Computed values

low-density amorphous structure of InGaZnO4 at 4.75 grams per cubic centimetre, Ga atom (bonded to 4 O; 3.52 Å from the defect) at interstitial H (charge -1; as H on metal; nearest metals In at 1.7 Å, Ga at 2.8 Å, Ga at 3.5 Å and Zn at 3.7 Å) by LAK on r²SCAN geometries (remark: such values missed their lab check; a learned potential made the glass; usually not the lowest form at this charge) => ⁷¹Ga quadrupolar coupling constant C_Q -21.0 MHz